Calculated properties

alpha-NaFeO2 was studied in r2SCAN (remark: not the ground state), where its DOS near EF (about ±0.4 eV) equals 0.027 states/eV per atom, its spin polarization near the Fermi level equals 0.68 % and its maximum spin magnetic moment on a single atom equals 3.957 Bohr magnetons. In the lab, NaFeO2 (β, Pna21) shows an ordered moment of 4.2 μB (for Fe, 290 K).
GeSi3C3Sn (#156) was studied in LDA, where its DOS near EF (about ±0.4 eV) equals 0.153 states/eV per atom.